With r2SCAN+rVV10, we obtain for LaZrSb3 [Pbcm] a theoretical band gap of 0.0 eV.